amorphous InGaZnO4 of low density (5.24 g/cm³), In atom (bonded to 5 O at 2.00 to 2.65 Å), defect-free, quenched sample 8; LAK on r2SCAN geometries (remark: such values missed their lab check, which had only other elements; a learned potential made the glass); quadrupole coupling constant C_Q of ¹¹⁵In: -338 MHz
amorphous In-Ga-Zn oxide (In:Ga:Zn = 5:1:6), In atom (bonded to 5 O at 2.14 to 2.32 Å), defect-free, quenched sample 4; r²SCAN (remark: such values missed their lab check, which had only other elements; a learned potential made the glass); quadrupole coupling constant C_Q of ¹¹⁵In: 177 MHz; electric field gradient asymmetry parameter: 0.67
In-Ga-Zn oxide (amorphous, 2:1:1 metal atomic ratio), In atom (bonded to 5 O; to 6 O without the defect; 3.41 Å from the defect) at an O vacancy holding one H (charge -1; as H on metal; the missing O was bonded to 2 In and 1 Ga; nearest metals In at 1.9 Å, Ga at 2.1 Å, In at 2.3 Å, Zn at 2.7 Å and Zn at 3.2 Å); HSE06 on r2SCAN geometries (remark: such values missed their lab check, which had only other elements; a learned potential made the glass; it may ionize in a larger cell; metals trap two of the electrons, and in HSE06 such forms are almost never as stable as charge +1); quadrupole coupling constant C_Q of ¹¹⁵In: -283 MHz
amorphous In-Ga-Zn oxide (In:Ga:Zn = 2:1:2), In atom (bonded to 5 O; 2.54 Å from the defect) at an O vacancy (charge +2; the missing O was bonded to 3 In; nearest metals In at 2.5 Å, In at 2.5 Å, In at 2.5 Å, In at 3.3 Å and Zn at 3.4 Å); HSE06 on r2SCAN geometries (remark: such values missed their lab check, which had only other elements; a learned potential made the glass; includes a lasting rearrangement of the glass); quadrupole coupling constant C_Q of ¹¹⁵In: 210 MHz